ZnCdSSe (No. 156), +3% biaxial strain in the (11-20) plane, other dimensions held
functional: r²SCAN
harmonic mean of the directional hole effective masses: 0.382 m₀
mean in-plane stress (negative in compression): 3.877 GPa

InGaS2 (R3m), -2% biaxial strain in the (0001) plane
functional: r2SCAN+D4
harmonic mean of the directional hole effective masses: 0.399 m₀

NaLiGa2Se4 (C2221), +1.5% uniaxial strain along [010], other dimensions held
functional: GGA-PBE
harmonic mean of the directional hole effective masses: 0.707 m₀

alpha-Bi2SeO5, -4.5% biaxial strain in the (100) plane, other dimensions held
functional: r2SCAN+D4
remark: doubtful
harmonic mean of the directional hole effective masses: 2.378 m₀

HfSi2N4 (P21/m)
functional: GGA-PBEsol
remark: doubtful
harmonic mean of the directional hole effective masses: 1.530 m₀

ZnSn7O8 (No. 25), -1% biaxial strain in the (001) plane
functional: r2SCAN+D3(BJ)
harmonic mean of the directional hole effective masses: 2.002 m₀
strain energy Es: 2.305 meV atom⁻¹
mean in-plane stress (negative in compression): -1.931 GPa

AlGaO3 (No. 160), +1.6% biaxial strain in the (11-20) plane, other dimensions held
functional: GGA-PBEsol
harmonic mean of the directional hole effective masses: 0.759 m₀
strain energy Es: 6.569 meV atom⁻¹
mean in-plane stress (negative in compression): 7.085 GPa

hexagonal lanthanum(III) oxide, -4.5% biaxial strain in the (11-20) plane
functional: GGA-PBE
remark: doubtful
harmonic mean of the directional hole effective masses: 1.613 m₀

SnHfPb2O6 (No. 123)
functional: PW91
harmonic mean of the directional hole effective masses: 1.676 m₀

HfSiO4 (R-3m)
functional: GGA-PBEsol
harmonic mean of the directional hole effective masses: 0.930 m₀

Nb2YLaO8 (No. 82), on the lattice of LaScNb2O8
functional: AM05
harmonic mean of the directional hole effective masses: 1.803 m₀

SnSi5C6 (P3m1)
functional: RPBE
harmonic mean of the directional hole effective masses: 0.592 m₀